orthorhombic titanium ruthenium nickel germanide (Ti2RuNiGe2) in Pmn21
functional: r2SCAN+SOC
density of states N(E) averaged over approximately E_F ± 0.4 eV: 0.631 states/eV per atom

trigonal lanthanum copper phosphide (La2Cu6P3) in P31m
functional: HSE12
density of states N(E) averaged over approximately E_F ± 0.4 eV: 0.331 states/eV per atom

trigonal cobalt aluminum silicide (Co2AlSi2) in P-3m1, Mo_Co defect, 5.56% Mo-doped
functional: optB88-vdW
density of states N(E) averaged over approximately E_F ± 0.4 eV: 0.387 states/eV per atom

rhombohedral nickel carbide, N_C defect, site fraction 1/8
functional: AM05
density of states N(E) averaged over approximately E_F ± 0.4 eV: 0.662 states/eV per atom

orthorhombic Ca5Si2Bi in Fmmm
functional: HISS
density of states N(E) averaged over approximately E_F ± 0.4 eV: 0.234 states/eV per atom

triclinic intermetallic Ti2CoIn in P-1
functional: r2SCAN+rVV10
density of states N(E) averaged over approximately E_F ± 0.4 eV: 0.799 states/eV per atom

tetragonal intermetallic La2Cu3Ga4Al in P-4m2, Hf_La defect, site fraction 1/8
functional: r2SCAN
density of states N(E) averaged over approximately E_F ± 0.4 eV: 0.403 states/eV per atom

tetragonal intermetallic ScHfGa6 in P4/mmm, neutral v_Ga defect (next to 8 Ga, 2 Hf and 2 Sc), 32-atom simulation cell
functional: HSE06
remark: doubtful
density of states N(E) averaged over approximately E_F ± 0.4 eV: 0.268 states/eV per atom